DFT results

Q: What does GGA-PBEsol give for the (010) surface of Ca6PdAu5 (Cmmm) (15.1-Å-thick slab)?
A: The WF is 2.93 eV.

Q: What does vdW-DF-C09 give for a thin (0001)-oriented layer of Ta5Mo2 (approximately 13 Å thick, {111} in cubic notation)?
A: The WF is 3.35 eV.

Q: What does r²SCAN give for the (11-20) surface of Hf4AuGeN2 (P-6m2) (4.8 Å film)?
A: The WF is 3.46 eV.

Task: estimate the r²SCAN result for the (100) surface of Mg2ZrRh (I4/mmm) (10.7-Å-thick slab).
Answer: WF 3.71 eV

Task: estimate the r²SCAN result for the (10-10) surface of CaPtGe (P-62m) (12.1-Å-thick slab).
Answer: WF 2.77 eV

Q: What does HISS+SOC give for the (110) surface of AuBi (Fm-3m) (6.2-Å-thick slab) (remark: doubtful: the k-mesh, or the interpolation on it, may be too coarse)?
A: The WF is 4.32 eV.

Task: estimate the TASK result for a thin (10-10)-oriented layer of Pt3GeBi5 (with a thickness of about 11 Å, orientation given in the ordered crystal's own axes).
Answer: WF 4.01 eV

Task: estimate the GGA-PBEsol result for a (11-20) film of LaAuGe (about 9 Å thick (on the ordered crystal's own axes), with Ag for the outermost Au).
Answer: WF 3.58 eV

Task: estimate the HISS result for the (100) surface of VIr5 (Cmmm) (7.6-Å-thick slab).
Answer: WF 5.41 eV

Q: What does r²SCAN give for the (110) surface of ScZr4Ru5 (P4/mmm) (6.8-Å-thick slab)?
A: The WF is 4.39 eV.

Task: estimate the r²SCAN result for the (10-10) surface of α-nickel(II) sulfide (P6_3/mmc) (5.9-Å-thick slab).
Answer: WF 5.52 eV

Q: What does r²SCAN give for a thin (110)-oriented layer of Hf2NbGa (around 7 angstroms thick, outermost gallium swapped out for zinc)?
A: The WF is 4.33 eV.

Q: What does r²SCAN give for the (101) surface of MnCo5 (P4/mmm) (4.7-Å-thick slab)?
A: The WF is 4.50 eV.

Task: estimate the LDA result for the (100) surface of MgYSn2 (I4/mmm) (4.5-Å-thick slab) (remark: doubtful).
Answer: WF 3.04 eV

Task: estimate the GGA-PBEsol result for the (001) surface of BaSnBi2 (Cmcm) (9.0 Å film).
Answer: WF 3.88 eV

Q: What does GGA-PBEsol give for the (010) surface of Mg6InBi5 (P-1) (13.1-Å-thick slab)?
A: The WF is 4.12 eV.